* GeO2 on Ge(001), Ge atom (bonded to 1 O at 1.79 Å and 3 Ge at 2.44 to 2.67 Å; 1.6 Å from the defect's centre; 1.5 Å into the Ge from the interface) at an O vacancy (charge 0; 0.9 Å into the Ge from the interface) in a stack: hybrid DFT (HSE06) (remark: one small model of the interface) ground-state IAO charge of Ge 0.48 e
* coherent epitaxial Si0.5Ge0.5 film on Si(001), Ge atom (bonded to 2 Si at 2.39 to 2.69 Å and 2 Ge at 2.45 to 2.52 Å; 2.1 Å from the defect's centre; 6.6 Å into the Si0.5Ge0.5 from the interface) at a Ge vacancy (charge -2; 7.8 Å into the Si0.5Ge0.5 from the interface) in a stack: hybrid DFT (HSE06) (remark: one small model of the interface) ground-state IAO charge of Ge -0.13 e